Formula, Space group, Theory, Remark, Bulk modulus [GPa]
PdPtNi₂V₂, "Pmm2, #25", SevenNet-0 (machine-learned potential), -, 179
NaSeO₄, "P1̄, #2", r2SCAN, -, 32
HgCdBe₂Te₄, "I4̄, #82", MACE-MPA-0+D3(BJ) (machine-learned potential), -, 53
RhKSe₂, "R3m, #160", PET-OMAD-S (machine-learned potential), -, 56
LuRhF6, R-3, PBEsol, -, 13
VMo2W3, P4/mmm, MACE-MPA-0 (machine-learned potential), -, 332
Ru₇Ag, "P4/mmm, #123", HSE12, -, 277
Li2BaAsP, I4mm, PET-MAD-S 1.6 (machine-learned potential), -, 43
Rh3In4, Cmmm, PET-OMAD-S (machine-learned potential), -, 133
Ba₃OSe₂, "P3̄m1, #164", PBEsol, -, 47
In2AlGaS4, C2, r2SCAN, -, 22
Th₄SiGe₃Se₄, "C2/m, #12", PBEsol, -, 100
ZrHfZn4, F-43m, PBEsol, -, 121
YLi4Ag, F-43m, HSE06, -, 28
ScYNa₂S₄, "P2/m, #10", optPBE-vdW, -, 51
CuIrZn₄, "I4/mmm, #139", PBEsol, -, 121
Pt₂PdPbO₆, "Cmmm, #65", PBEsol, -, 195
CuHf, "Pmma, #51", PET-OMAD-S (machine-learned potential), doubtful, 126
Ti₂Si₃C₅, "P3m1, #156", PET-MAD-S 1.6 (machine-learned potential), -, 187
AlGa₃BP₅, "Imm2, #44", PET-MAD-S 1.6 (machine-learned potential), -, 92
Al₂MgSeS₂Te, "P1, #1", PBEsol, -, 37
Sn₂MoSc₃N₂, "P3m1, #156", PBEsol, -, 132
Zr2RhP, Amm2, PET-OMat-S (machine-learned potential), -, 152
SnGaCa₂Ba₂, "P1̄, #2", PET-OMAD-S (machine-learned potential), -, 21
VTiHfSi₆, "Cm, #8", PET-OMAD-S (machine-learned potential), doubtful: it relaxed to a cell whose proportions differ from the given one's by over 8%, 140
PtCoW₂, "Pmm2, #25", PET-OMat-S (machine-learned potential), -, 261
Mo₃Nb, "Fm3̄m, #225", PBEsol, -, 257
Mg₅Cd₂S₇, "R3m, #160", r2SCAN, -, 60
Sr₂GeSe₃, "P3̄m1, #164", PBEsol, -, 51
Ga₄P₂AsSb, "P3m1, #156", PBEsol, -, 68
TlMg₃N, "Pm3̄m, #221", PBEsol, -, 74
Ni₄Pt₃MnFe, "Imm2, #44", PBEsol, -, 219